MoOSe (space group P213), (001) surface, 11.1 Å film by PBE (remark: doubtful: the cells may differ in a second way, such as a distortion that only some of them made, so their differences needn't come from the stated change) -> N(E) within ~0.2 eV of E_F 0.385 states/eV per atom